1. Fm-3m RbCl(110) deposited on Fd-3m Ag2MoO4(110): r2SCAN+rVV10 with HSE06 band edges valence offset (film less substrate) -0.998 eV, conduction offset (film less substrate) 1.80 eV
2. P4/nmm LaOBr(001) on I4mm Pb2ZrTiO6(110) [perovskite (100)]: r2SCAN+rVV10 with HSE06 band edges valence offset (film less substrate) -2.53 eV